Simulation summary

Compound & System & Functional & Remark & Isotropic ²⁷Al hyperfine coupling a [MHz] & Axial ²⁷Al hyperfine coupling b (A∥ = a + 2b) [MHz] \\
\hline
2H-AlN & Y substitutional on Al adjacent to the N self-interstitial (Y_Al–N_i), charge +1, spin 1, about C1 symmetry, nucleus: Al with 4 N at 1.81 to 1.86 Å, 1.81 Å from the atom with the most spin & PBEsol on HSE06 geometries & the isotropic part lacks core polarization & 11.9 & 3.84 \\